Computed values

formula; symmetry; system; functional; remark; result
amorphous In-Ga oxide (In:Ga = 2:1); -; "O atom (bonded to 1 In and 2 Ga; 3.05 Å from the defect) at an O vacancy holding one H (charge -1; as H on metal; the missing O was bonded to 2 In and 1 Ga; nearest metals In at 1.8 Å, In at 2.2 Å, Ga at 2.9 Å, Ga at 3.2 Å and Ga at 3.2 Å)"; r2SCAN meta-GGA; "not checked against measurements; a learned potential made the glass; it may ionize in a larger cell; metals trap two of the electrons, and in HSE06 such forms are almost never as stable as charge +1; without the cell's charged background, about 0.2 eV higher per unit of positive charge; with the core hole its sign may differ"; "O 1s binding energy shift in the initial-state approximation, relative to the O mean in the pristine film 0.06 eV; initial-state contribution to the O 1s binding energy shift, referenced to the same atom with no defect present -0.07 eV"
Ru(0001) with no preadsorbed species; -; "band of the rock of CH3 bonded to three Ru (the lower in wavenumber of 2 such; one mode per cell) at the reacting site before the step Me* + H* → CH4 (earlier: CH4 dissociates at a bond to H), simulation cell of 1.0 nm²"; GGA-PBEsol; not checked against measurements; IR intensity per cell with the field normal to the surface 0.6 km/mol
gas-phase dissociation HfH(vinyl)3 → Hf(vinyl)3 + H; -; -; r2SCAN-D4//ωB97X-D3(BJ); not checked against measurements; bond dissociation energy at 0 K 3.22 eV
hydroxylated alpha-phase Al2O3 (0001) with 15.3 × 10¹⁴ bridging OH groups per cm²; -; F atom (bonded to Hf) of intact adsorbed HfF4, 0.73 nm⁻² coverage; HSE06 ΔSCF on r2SCAN+rVV10 geometries; its lab check passed, but had no case like this; F 1s core ionization energy (relative to the vacuum level of the surface with no adsorbate, calibrated using one experimental peak) 687.42 eV
methylated amorphous SiO2 with 2.8 Si-CH3/nm² and 1.4 OH/nm² (model of SiOCH); -; "reaction [C5H8O2]H* + RuO4 → [C5H8O2]ORuO2(OH)* at a full inhibitor layer of pivalic acid (bound by tBuCOOH + OH* → C5H9O2* + H2O; 0.7 per nm²), supercell area of 1.45 nm²"; HSE06-D3(BJ)//r2SCAN+rVV10; "not checked against measurements; one patch of a glass that a learned potential made; the slab may have a lower form"; "energy of the transition state with respect to the separated reactants 0.51 eV; activation barrier relative to the adsorbed state 1.19 eV; reaction energy with the products still adsorbed, referenced to the separated reactants -2.12 eV"
W; -; substitutional gold; r2SCAN meta-GGA; the same calculation in PBEsol missed its lab check; "relaxation volume ΔV_rel 1.5 Å^3; formation energy sensitivity to equibiaxial tensile strain in the (110) plane, ∂E_form/∂ε -35 meV/%; strain derivative of the defect formation energy under uniaxial tension along [100] -14 meV/%"
Rh(100) substrate with a pseudomorphic Ir coating; -; -; rev-vdW-DF2; the same calculation in r2SCAN+rVV10 missed its lab check on wetting; "wetting energy per atom for monolayer 1 (relative to unstrained bulk metal, negative if wetting is favorable) 0.21 eV; ΔE per atom for adding monolayer 2 from unstrained bulk metal -0.01 eV; ΔE per atom for adding monolayer 3 from unstrained bulk metal 0.02 eV; first-monolayer wetting energy per unit area relative to the bulk metal (negative = wetting) 0.46 J/m2; cohesive energy per atom of the first monolayer on the substrate, including film–substrate bonding, vs. free atoms (positive = bound) 7.50 eV; burial energy per atom of the first monolayer, below the substrate's top layer -0.28 eV"
EtSH adsorbed on TiN(111), with a full layer of O in the places of the next N, and H on one O in three; -; coverage 1.08 per nm², intact; r2SCAN+rVV10; "not checked against measurements; an idealized termination"; binding energy to the surface (negative if bound) -0.69 eV
gas-phase reaction MoO2F → MoO2 + F; -; -; a collision-limit estimate on r2SCAN-D4//PBE0-D3(BJ) with Lindemann falloff; not checked against measurements; log10 of an upper bound on the rate constant in s⁻¹ at 300 °C, in 100 Pa of N2 -38.6
amorphous InGaZnO_x (In/Ga/Zn molar ratio 3/1/1); -; "O atom (bonded to 4 In; 3.29 Å from the defect) at interstitial H (charge -1; as a hydroxyl; nearest metals In at 2.6 Å, In at 2.6 Å, In at 3.2 Å, Ga at 3.3 Å and Zn at 3.7 Å)"; r2SCAN meta-GGA; "such values missed their lab check; a learned potential made the glass; metals trap two of the electrons, and in HSE06 such forms are almost never as stable as charge +1"; "¹⁷O quadrupole coupling C_Q (eQV_zz/h) 1.85 MHz; quadrupolar asymmetry 0.89"
the gas-phase reaction HfI4 + SiF(OH)(OSiH3)2 → Hf(OSiF(OSiH3)2)I3 + HI; -; "second reactant: a molecular model of a silanol beside a fluoride; surface modeled: silica"; ωB97X-D3(BJ); -; "298 K reaction entropy at 1 bar -47.9 J/(mol K); ZPE contribution to the enthalpy of reaction -10.0 kJ mol⁻¹"
transition state of the gas-phase oxygen transfer RhCl(CO) + N2O → RhOCl(CO) + N2; -; triplet pathway; ωB97X-D3(BJ); -; "magnitude of the imaginary vibrational frequency 563 cm⁻¹; rhodium–nitrogen interatomic distance (shorter additional reactant–reactant bond) 2.28 angstrom; MBO(Rh–N) for the shorter additional inter-reactant bond 0.22; rhodium–nitrogen interatomic distance (longer additional reactant–reactant bond) 3.26 angstrom; Rh–N Mayer bond order (longer extra bond linking the reactants) 0.13; overall charge on the first reactant's atoms by Hirshfeld (stockholder) partitioning 0.05 e"
defect-free In–O bond near the amorphous Al2O3/bixbyite In2O3(001) heterointerface; -; 0.6 Å into the bixbyite In2O3 from interface 2, total charge 0, reaction: In-O + H2 → In-H + H-O; r2SCAN meta-GGA; "one path at one site in one model; not checked against measurements"; forward activation energy 1.37 eV
low-density a-InGaZnO4 model with ρ = 5.24 g·cm⁻³; -; "O atom (bonded to 3 In and 1 Ga; to 2 In and 1 Ga without the defect; 3.19 Å from the defect) at an O vacancy holding one H (charge +1; as H on metal; the missing O was bonded to 1 In, 1 Ga and 1 Zn; nearest metals Zn at 1.8 Å, In at 2.0 Å, Ga at 2.8 Å, Zn at 3.0 Å and Zn at 3.3 Å)"; LAK on r2SCAN geometries; "such values missed their lab check; a learned potential made the glass; the structure isn't a minimum in HSE06"; ¹⁷O quadrupole coupling C_Q (eQV_zz/h) 2.36 MHz
amorphous Si3N4 bearing 4.3 fluorine atoms and 4.3 NH groups per square nanometer; -; reaction N-H* + SiMe3(NMe2) → N-SiMe3* + HNMe2 (SiMe3(NMe2) = (dimethylamino)trimethylsilane), supercell area of 1.16 nm²; optB88-vdW//r2SCAN+rVV10; "r2SCAN+rVV10 missed its lab check on barriers; its edge-sharing tetrahedra may be unusually reactive; one patch of a glass that a learned potential made; the slab has a lower form"; "activation barrier relative to the adsorbed state 1.13 eV; energy of the transition state with respect to the separated reactants 0.22 eV"
Ti5Si3; P63/mcm; molybdenum-for-silicon substitution, chemical potentials bounded by the elemental phases or spontaneous vacancy formation, competing compounds not considered; PBEsol on r2SCAN geometries; not checked against measurements; "Mo impurity formation energy in the Ti-rich limit, referenced to bulk Mo 0.97 eV; Mo impurity formation energy in the Si-rich limit, referenced to bulk Mo 3.21 eV"